Computed values

Negative charge carriers (e⁻) in 2H-YCuO2 (P63/mmc) was studied in r²SCAN + spin-orbit coupling, where its 600 K Seebeck coefficient when doped to 1e+18 carriers per cubic centimeter equals -675 μV K⁻¹, its 600 K Seebeck coefficient when doped to 1e+19 carriers per cubic centimeter equals -477 μV K⁻¹, its 600 K Seebeck coefficient when doped to 1e+20 carriers per cubic centimeter equals -284 μV K⁻¹ and its 600 K Seebeck coefficient when doped to 1e+21 carriers per cubic centimeter equals -120 μV K⁻¹.
Holes in Ca4Sb2S (I-42d) was studied in r²SCAN + spin-orbit coupling, where its 300 K Seebeck coefficient when doped to 1e+18 carriers per cubic centimeter equals 381 μV K⁻¹, its 300 K Seebeck coefficient when doped to 1e+19 carriers per cubic centimeter equals 197 μV K⁻¹, its 300 K Seebeck coefficient when doped to 1e+20 carriers per cubic centimeter equals 81 μV K⁻¹ and its 300 K Seebeck coefficient when doped to 1e+21 carriers per cubic centimeter equals 30 μV K⁻¹.
Within r²SCAN, BaSrNF (R3m) is found to have a NLO coefficient d_powder of 43.1 pm/V, a maximum SHG coefficient d for parallel pump and harmonic polarizations of 65.2 pm/V and a nonlinear optical Miller delta δ_M of 0.765 pm/V.
Within r²SCAN, ScGaO3 (P63cm) is found to have a calculated E_g^dir of 4.00 eV.
SrAg2SiSe3S (P1) was studied in r²SCAN+rVV10, where its V/N equals 23.8 Å^3/atom.
Within r²SCAN + spin-orbit coupling, BaS3 (barium trisulfide) (P-421m) is found to have a thermoelectric power of the undoped crystal parallel to the a axis at 900 K of -500 μV K⁻¹ and a Seebeck coefficient along c at zero doping and T = 900 K of -313 μV K⁻¹.
PdGeSe3 (C2/m) (at a temperature of 300 K) was studied in r²SCAN+rVV10, where its ω at 50% κ_ph accumulation (100 nm grains) equals 65 cm^-1 and its ω at 90% κ_ph accumulation (100 nm grains) equals 115 cm^-1.
Within r²SCAN+U, BiNiO(AsO4) (P-1) (at a temperature of 300 K) is found to have an ω at 50% κ_ph accumulation (100 nm grains) of 53 cm^-1 and an ω at 90% κ_ph accumulation (100 nm grains) of 182 cm^-1.
Within r²SCAN, Nd2Zn17 (R-3m) is found to have an Eliashberg coupling constant λ of 0.27, a share of the total EPC constant due to the three lowest-frequency phonon branches of 10 %, a superconducting T_c without 4f moments of 0.00 K, a T_c (anisotropic gap, no 4f moments) of 0.00 K, an electronic heat capacity coefficient renormalised by electron-phonon coupling of 11 mJ/(K² mol of formula units) and a N_↑(E_F) + N_↓(E_F) of 0.20 per eV per atom.
AgInCr4S8 (F-43m) (at 300 K) was studied in r²SCAN, where its frequency below which phonons contribute 50% of κ_L equals 37 cm^-1 and its frequency below which phonons contribute 90% of κ_L equals 149 cm^-1.
Within r²SCAN, BaAl4S7 (Pmn21) (remark: signs depend on the cell's orientation) is found to have a d33 coefficient for second-harmonic generation of -5.24 pm/V, a d31 coefficient for second-harmonic generation of 2.59 pm/V and a d32 coefficient for second-harmonic generation of 1.93 pm/V.
Cu2InGaSe4 (I-4) was studied in r²SCAN, where its V/N equals 23.2 Å^3/atom.